With ωB97M-V//PBE0-D3(BJ), we obtain for the gas-phase reaction Ga(OtBu)3 + H2S → Ga(OtBu)2(SH) + tBuOH (remark: not checked against measurements; the reactants first form a complex; the barrier from the reactants' complex may be much higher) a one-step activation enthalpy at 298 K relative to the separated reactants of -19.6 kJ mol⁻¹, a single-step activation free energy from separated reactants at 298 K and 1 bar of 26 kJ mol⁻¹, a single-step activation free energy from separated reactants at 500 K and 1 bar of 58 kJ mol⁻¹ and a single-step activation free energy from separated reactants at 700 K and 1 bar of 90 kJ mol⁻¹. With CCSD(T)//ωB97X-D3(BJ), we obtain for the addition reaction MoO2Cl2 + H2 → Mo(OH)2Cl2 in the gas phase (remark: not checked against measurements; its basis overbinds saddles with such heavy atoms, so the barrier is probably too low) an enthalpy barrier at 298 K with respect to the free reactants on the singlet potential energy surface of 206.4 kJ mol⁻¹. With PBE0-D3(BJ), we obtain for the gas-phase reaction Mo(EtCp)2H2 + H2 → Mo(EtCp)H3 + EtCpH (remark: not checked against measurements; the saddle lies below the separated products; the products need a change of spin; oxidative addition wasn't searched) a one-step activation enthalpy at 298 K relative to the separated reactants of 269.0 kJ mol⁻¹ and an entropic term ΔS‡ of the one-step barrier at 298 K and 1 bar, measured from separated reactants of -108 J/(mol K). Calculations on the gas-phase reaction Ta(OEt)5 + H2S → Ta(OEt)4(SH) + EtOH with ωB97M(2)//PBE0-D3(BJ) (remark: not checked against measurements; the saddle lies below the separated products; the barrier from the reactants' complex may be much higher) yield a one-step activation enthalpy at 298 K relative to the separated reactants of 12.0 kJ mol⁻¹. With PBE0-D3(BJ)//ωB97X-D3(BJ), we obtain for gas-phase ligand exchange between TiI4 and SiH2Cl2 to form TiClI3 and SiH2ClI (remark: not checked against measurements) an enthalpy barrier at 298 K with respect to the free reactants on the singlet potential energy surface of 88.4 kJ mol⁻¹. Calculations on the gas-phase reaction Si(CH3)3(OC(CF3)(CHC(CF3)(O))) → Si(CH2)(CH3)(OC(CF3)(CHC(CF3)(O))) + CH4 with RPBE//PBE0-D3(BJ) (remark: the same calculation in ωB97M-V missed its lab check on main-group barriers) yield an activation enthalpy ΔH‡ at 298 K, one step of 319.9 kJ mol⁻¹. With CCSD(T)//ωB97X-D3(BJ), we obtain for the formation of TiF3 and SiCl3F from TiF4 and SiCl3 via gas-phase abstraction (remark: the same calculation in ωB97M-V missed its lab check on activation energies; its basis overbinds saddles with such heavy atoms, so the barrier is probably too low) an enthalpy of activation at 298 K (doublet pathway, from separated reactants) of 37.9 kJ mol⁻¹. Calculations on the reaction Rh(acac) + SiH2Cl2 → Rh(SiH2Cl)(acac)Cl in the gas phase (acac: acetylacetonate) with r2SCAN-D4//ωB97X-D3(BJ) (remark: the same calculation in ωB97M-V missed its lab check on activation energies; a ground state's spin is unsure) yield a ΔH‡(298 K) relative to separated reactants on the triplet surface of -116.8 kJ mol⁻¹. With ωB97M(2)//PBE0-D3(BJ), we obtain for the gas-phase reaction Zr(OEt)4 + H2S → Zr(OEt)3(SH) + EtOH (remark: not checked against measurements; the saddle lies below the separated products; the barrier from the reactants' complex may be much higher) a one-step activation enthalpy at 298 K relative to the separated reactants of 10.5 kJ mol⁻¹. Calculations on the gas-phase reaction CH3CH2SH + SiH(OSiH3)3 → H2 + Si(OSiH3)3(SCH2CH3) (second reactant: a molecular model of a hydride; surface modeled: silica) with PW6B95-D3(BJ)//ωB97X-D3(BJ) (remark: not checked against measurements) yield an enthalpy barrier at 298 K with respect to the free reactants on the singlet potential energy surface of 175.0 kJ mol⁻¹. With r2SCAN-D4//ωB97X-D3(BJ), we obtain for the gas-phase reaction Si(CH3)3(NHSi(CH3)3) + Si(OH)(OSiH3)3 → Si(OH)(CH3)3 + Si(CH3)3(NHSi(OSiH3)3) (second reactant: a molecular model of a lone silanol; surface modeled: silica) (remark: not checked against measurements) an enthalpy barrier at 298 K with respect to the free reactants on the singlet potential energy surface of 90.4 kJ mol⁻¹. Calculations on the gas-phase reaction Mg(EtCp)2 + NH3 → Mg(EtCp)(NH2) + EtCpH with ωB97M-V//PBE0-D3(BJ) (remark: not checked against measurements; the saddle lies below the separated products; the barrier from the reactants' complex may be much higher) yield a one-step activation enthalpy at 298 K relative to the separated reactants of 69.6 kJ mol⁻¹, a single-step activation free energy from separated reactants at 298 K and 1 bar of 112 kJ mol⁻¹, a single-step activation free energy from separated reactants at 500 K and 1 bar of 141 kJ mol⁻¹ and a single-step activation free energy from separated reactants at 700 K and 1 bar of 170 kJ mol⁻¹.